Computed values

According to GGA-PBE, TiAl<sub>2</sub>Si (space group I-4m2) has a density of 3.62 g/cm³, an energy above competing phases of 17 meV/atom, a cohesive energy of 4.58 eV/atom and a states at Fermi level of 0.27 per eV per atom.
According to r²SCAN, LaZn<sub>2</sub>Al<sub>2</sub> (space group I4/mmm) has a shear modulus of 54.5 GPa and a Young's modulus of 134 GPa.
According to r²SCAN+U, Fe<sub>5</sub>O<sub>8</sub> (space group C2/m) has a largest atomic moment of 3.88 μB, a magnetisation of 0.33 T and a lead of parallel spins over the best other order of -254 meV per magnetic atom.
At the the RPA on formation and cohesion (on PBEsol's orbitals) level, MnP-type NiGe shows a formation energy by the RPA of -0.26 eV per atom.
At the r²SCAN+rVV10 level, BaV<sub>3</sub>S<sub>6</sub>Cl<sub>2</sub> (space group P321) (remark: the magnetic order is undecided) shows a magnetic moment of 0.25 μB per atom.
According to PBEsol+U+V (U and V by linear response), WMoF<sub>6</sub> (space group P4/mmm) (element: Mo) has a largest moment of an atom by PBEsol+U+V of 1.70 μB.
According to rev-vdW-DF2, CsTaCl<sub>6</sub> (space group C2/c) has a calculated band gap of 2.77 eV.
At the PBEsol+DMFT at 600 K level, Na<sub>3</sub>CoO<sub>3</sub> (space group P-1) shows a magnetic ions' share of the states at the poorer edge of that gap of 75 %.